Computed values

Within TASK, interstitial O near the interface of SiO2 on the polar faces of 4H-SiC (0.6 Å into the amorphous SiO2 from interface 2, the C face, (000-1), of 4H-SiC against SiO2, bonded to 1 C + 2 Si at charge +2, bonded to 2 Si at charge -2) (remark: one site in one model; the same calculation in HSE06 missed its lab check) is found to have a (0/-2) charge transition level above the VBM of 4H-SiC of 2.44 eV.